First-principles data

r2SCAN predicts that orthorhombic Hg3AgNb6 in Amm2 has a Debye temperature from elastic constants of 257.9 K.

PBEsol gives cubic Al4MgSr in F-43m a D_calc of 2.895 g/cm³, an average nearest-neighbor distance ⟨d_NN⟩ of 2.975 angstrom, a cell length a of 7.960 angstrom and an average distance from the Sr site to its 16 nearest neighbors of 3.337 angstrom.

EAM (force field) predicts that monoclinic NiPdCoFe in P2/m (+0.5% biaxial strain in the (001) plane) has a V/N of 12 Å^3/atom.

r2SCAN gives tetragonal Sn4LiKCl10 in I422 (at 1.5 GPa) a calculated min. direct gap of 3.215 eV.

r2SCAN predicts that Co2Cu3Au3 in P2/m has a V/N of 14 Å^3/atom.

optB88-vdW gives hexagonal ZnCsP in P-6m2 a c13 of 15.43 GPa, a c33 of 67.59 GPa, a c44 of 19.52 GPa, a VRH Poisson's ratio of 0.235, a polycrystalline P-wave velocity of 4.117 km/s and a transverse wave speed c_T in a polycrystalline solid of 2.424 km/s.

PET-OMAD-S (machine-learned potential) gives monoclinic W4Ta2Ti in C2/m a V/N of 16 Å^3/atom.

PBEsol predicts that Ti2WMoCo8 in P3m1 (at 3 GPa) has a cell length a of 4.620 angstrom, a unit-cell parameter c of 7.515 angstrom, a D_calc of 10.13 g/cm³, an average nearest-neighbor distance ⟨d_NN⟩ of 2.414 angstrom, a shortest W nearest-neighbour distance of 2.680 angstrom and a largest W–ligand distance in the first coordination shell of 2.817 angstrom.

PBEsol gives Au6In2Ag in C2/m (remark: without LO-TO splitting) a highest optical phonon frequency at Γ of 140 cm⁻¹.

LDA gives trigonal Sn4VS4Se6 in P3m1 an average DOS within approximately ±0.4 eV of the Fermi level of 0.319 states/eV per atom, a spin polarisation of the electronic states near the Fermi level of 55.30 % and a maximum site-projected spin moment of 1.302 μB.

PET-OMat-S (machine-learned potential) predicts that monoclinic Zr2In2Se3S3 in Pm (+2% biaxial strain in the (001) plane) has a V/N of 27 Å^3/atom.

PBEsol predicts that guanajuatite (bismuth selenide) (-0.75% uniaxial strain along [010]) has a strain energy of 0.300 meV per atom and a σ (uniaxial, tension positive) of -0.449 GPa.

HSE06 gives trigonal Cd2NaCsSb2 in P-3m1 (-3% uniaxial strain along [1-100]) a calculated min. direct gap of 0.563 eV.

r2SCAN gives tetragonal Sn5GaMg4 in P4/mmm (+3% uniaxial strain along [110], other dimensions held) an average nearest-neighbor distance ⟨d_NN⟩ of 3.155 angstrom, a shortest Ga nearest-neighbour distance of 3.156 angstrom and a largest Ga–ligand distance in the first coordination shell of 3.383 angstrom.

HSE06 predicts that orthorhombic Gd2B3C2 in Cmmm (+1.5% uniaxial strain along [001]) has a calculated band gap of 0.0 eV.

PBEsol predicts that orthorhombic NiCoSc6 in Pmmm (+2.4% uniaxial strain along [010], other dimensions held) has an average nearest-neighbor distance ⟨d_NN⟩ of 2.805 angstrom, a shortest Sc nearest-neighbour distance of 2.686 angstrom and a largest Sc–ligand distance in the first coordination shell of 3.327 angstrom.